Calculations on Bi at a Σ = 11 (332)[1-10] symmetric tilt GB in body-centred cubic Mo (preferred segregation site, areal solute density 1/0.93 nm⁻²) with DFT (r2SCAN) yield a nearest Mo neighbour distance from the Bi solute of 2.78 angstrom, a Q_Bader(Bi solute) of -0.27 e and a site volume of the Bi solute from Voronoi tessellation of 19.2 Å3.